First-principles data

β-Si3N4, silicon interstitial, charge +3, spin 1/2, about Cs symmetry, nucleus: N with 3 Si at 1.76 to 1.80 Å, 2.29 Å from the atom with the most spin
functional: HSE06
isotropic ¹⁴N hyperfine coupling a: 20.0 MHz
axial ¹⁴N hyperfine coupling b (A∥ = a + 2b): 6.70 MHz
net spin on the atom (in its Voronoi cell): 0.125 electrons
net s spin on the atom (in its PAW sphere): 0.008 electrons
net p spin on the atom (in its PAW sphere): 0.084 electrons